First-principles data

Zn3NiCa2Ge4 (P-4m2, #115) | r2SCAN | reflectivity at 450 nm: 53 % | reflectivity at 550 nm: 48 % | reflectivity at 633 nm: 52 % | reflectivity at 650 nm: 54 %